DFT results

compound; symmetry; system; method; remark; ħω_min of the three He normal modes (frozen host) [meV]; He LVM energy (middle of 3 modes, fixed host) [meV]; highest vibrational mode energy ħω of He (host atoms fixed) [meV]
TiAl; P4/mmm; He trapped at a vacancy of Al, He next to 5 Ti and 7 Al, one Ti atom moved from its own site to a site of Al; r2SCAN; run without spin, though r2SCAN would give the crystal moments; 34; 41; 49